Calculated properties

With DFT (LDA), we obtain for monoclinic Se₅Sn₆ (C2/m) a N(E) within ~0.4 eV of E_F of 0.337 states/eV per atom.